Computed values

BaAgAu2Zn (I-4m2, tetragonal) / r2SCAN / mean interband ε2 from 800 to 2500 nm 29
ZrPtSi2 (Cmcm, orthorhombic) / r2SCAN / mean interband ε2 from 800 to 2500 nm 37
SrCuGe (Imm2, orthorhombic) / r2SCAN / mean interband ε2 from 800 to 2500 nm 13
ZrMnCo2Ir2Al2 (P-4m2, tetragonal) / r2SCAN / mean interband ε2 from 800 to 2500 nm 19
YSc2Al9 (P4/mmm, tetragonal) / r2SCAN / mean interband ε2 from 800 to 2500 nm 13
Ti6CoTe2 (P-62m, hexagonal) / r2SCAN / mean interband ε2 from 800 to 2500 nm 39
ZrCl (P-3m1) / r2SCAN+rVV10 / mean interband ε2 from 800 to 2500 nm 11
TiFe2B4 (Immm) / r2SCAN / mean interband ε2 from 800 to 2500 nm 35
Zr5S8 (R-3m, rhombohedral) / r2SCAN / mean interband ε2 from 800 to 2500 nm 11
MgAg8Al2 (C2/m) / r2SCAN / mean interband ε2 from 800 to 2500 nm 34
Ba2NiPdN (P4/mmm, tetragonal) / r2SCAN / mean interband ε2 from 800 to 2500 nm 13
TiMo2Si6 (C222, orthorhombic) / r2SCAN / mean interband ε2 from 800 to 2500 nm 18
Ti2WRh9 (R3m, rhombohedral) / r2SCAN / mean interband ε2 from 800 to 2500 nm 50
Au4Al (I4/m, tetragonal) / r2SCAN / mean interband ε2 from 800 to 2500 nm 33
Nb2Rh5Si (Pbam, orthorhombic) / r2SCAN / mean interband ε2 from 800 to 2500 nm 34
LaMgIn6 (P4/mmm, tetragonal) / r2SCAN / mean interband ε2 from 800 to 2500 nm 71
YPtAu (Cmcm) / r2SCAN / mean interband ε2 from 800 to 2500 nm 23
ScPd2Ge (Cmcm, orthorhombic) / r2SCAN / mean interband ε2 from 800 to 2500 nm 30
DyIrSi (Pnma, orthorhombic) / r2SCAN / mean interband ε2 from 800 to 2500 nm 23
Ti3TcRh2 (P4/mmm, tetragonal) / r2SCAN / mean interband ε2 from 800 to 2500 nm 31
ScHfSn4 (Amm2) / r2SCAN / mean interband ε2 from 800 to 2500 nm 45
Ag3In (Pmmn, orthorhombic) / r2SCAN / mean interband ε2 from 800 to 2500 nm 23
Zr3Zn4Al2 (C2/m, monoclinic) / r2SCAN / mean interband ε2 from 800 to 2500 nm 24
Ti4ZnSi7 (I-4m2, tetragonal) / r2SCAN / mean interband ε2 from 800 to 2500 nm 30